Relaxed structures from a DFT study of the gas-phase protolysis MoCl5 + CH3CH2OH → Mo(CH3CH2O)Cl4 + HCl

They can include metastable forms and fragments. Learned potentials proposed many of the starting structures.

The reactants' complex (2 C, 5 Cl, 6 H, 1 Mo and 1 O atoms, doublet), relaxed in ωB97X-D3(BJ):
15
pbc="F F F"
Mo 0.623 0.239 2.107
Cl 0.808 -1.997 1.638
Cl 2.485 0.578 0.846
Cl -1.601 -0.115 2.597
Cl 1.447 0.193 4.126
Cl 0.186 2.473 1.977
C -0.597 0.052 -2.362
H -1.688 0.201 -2.319
H -0.383 -0.62 -3.207
H -0.117 1.023 -2.556
C -0.07 -0.561 -1.081
H 1.019 -0.693 -1.106
H -0.529 -1.538 -0.862
O -0.315 0.328 0.036
H -1.268 0.438 0.167
